PBEsol run on mercury sulfide in Pmmn, (001) slab, film 12.4 angstroms in thickness (remark: doubtful: the cell's symmetry or starting geometry may have kept it from a lower structure) finished: surface energy = 0.42 J/m2
PET-OMAD-S (machine-learned potential) run on Cs₂CaCd₂S₄ in C2/m, (010) slab, film 8.4 angstroms in thickness finished: surface energy = 0.52 J/m2
HSE06 run on Pd₂AuSn₄ in R3̄m, (0001) slab, film 9.2 angstroms in thickness (remark: doubtful: it includes the strain energy of another functional's geometry) finished: surface energy = 0.90 J/m2
r2SCAN run on RuRh₃ in I4/mmm, (100) slab, film 9.4 angstroms in thickness finished: surface energy = 2.80 J/m2
SCAN+rVV10 run on Hf2Ta2C3 in C2/m, (001) surface, 10.6 Å film (remark: doubtful: it includes the strain energy of another functional's geometry) finished: surface energy = 2.73 J/m2
r2SCAN run on CrRh₂ in I4₁/amd, (001) slab, film 16.9 angstroms in thickness (remark: doubtful: it includes the strain energy of another functional's geometry) finished: surface energy = 2.42 J/m2
r2SCAN run on TaCu₂Al in P4mm, (110) slab, film 6.0 angstroms in thickness finished: surface energy = 2.11 J/m2
PBEsol run on Y2AuP2O in C2/m, (110) surface, 11.5 Å film finished: surface energy = 1.23 J/m2
PBEsol run on CaLaAgSe3 in P21/m, (010) surface, 8.3 Å film (remark: doubtful: this method may have relaxed the cell to another structure than the given one) finished: surface energy = 0.59 J/m2
PBEsol run on TiNb₂Ru₃ in P3̄m1, (112̄0) slab, film 8.8 angstroms in thickness finished: surface energy = 2.23 J/m2
WC run on Sc₆PtCu₅ in Cmmm, (010) slab, film 20.5 angstroms in thickness (remark: doubtful: it includes the strain energy of another functional's geometry) finished: surface energy = 1.64 J/m2
r2SCAN run on HfTi3Mn2 in P4/mmm, (110) surface, 8.5 Å film (remark: doubtful: a missing or small moment may come from starting with too little spin, or none) finished: surface energy = 2.24 J/m2